DFT results

Y3RhIn2Al3 [P-62m], (10-10) surface, 6.2 Å film by HSE06 (remark: doubtful) => density of states within about 0.2 eV of the Fermi level 0.676 states/eV per atom